Within hybrid DFT (HSE06), a Se-on-B substitution (3-fold site) in orthorhombic B6 Fe2 U1 [Immm, #71] (1 out of 18) (remark: doubtful: it includes the strain energy of another functional's geometry) is found to have a substitution energy of 4.37 eV.
A Sn-on-In substitution (site 1 of 3) in rhombohedral Ga1 In3 N5 Sc1 [R3m, #160] (1 out of 9) was studied in AM05 (remark: doubtful: it includes the strain energy of another functional's geometry), where its substitution energy equals 0.29 eV.